Computed values

r²SCAN gives Mg2AgGa3 [Fmmm, #69] an average QTAIM charge of Mg of 1.58 e, an average QTAIM charge of Ag of -1.11 e and an average QTAIM charge of Ga of -0.69 e.
HSE06 + SOC gives Cu3AsSeS3 [Cm, #8] a conduction-band effective mass along the lightest axis of 0.28 m0, an electron effective mass along the heaviest direction of 0.48 m0, a conduction-band density-of-states effective mass of 0.38 m0, an effective conduction band density of states (300 K) of 5.8e+18 cm⁻³, a hole effective mass of 0.60 m0 and a mh* in the lightest direction of 0.38 m0.
HSE predicts that SrLaCuSe2S [Cmcm] has a computed bandgap energy of 1.98 eV.
r²SCAN predicts that Sc3RuZn8 [R3m, #160] has an ε2 at 0.5 eV excluding the intraband (Drude) term of 65, an ε2 at 0.75 eV excluding the intraband (Drude) term of 56, an ε2 at 1 eV excluding the intraband (Drude) term of 38, an ε2 at 1.25 eV excluding the intraband (Drude) term of 36, an ε2 at 1.5 eV excluding the intraband (Drude) term of 26 and an ε2 at 2 eV excluding the intraband (Drude) term of 20.